At the DFT (LDA) level, MgTi2O4 in Cmcm (+3% biaxial strain in the (001) plane, other dimensions held) shows a density of states within about 0.4 eV of the Fermi energy of 0.469 states/eV per atom.